* WMo3S8, 2D slab: LDA electron affinity χ 4.3 eV
* orthorhombic NbTaN2 (space group Imm2, no. 44), (100) slab, 7.2 Å thin film: PBEsol specific surface energy 3.6 J m⁻²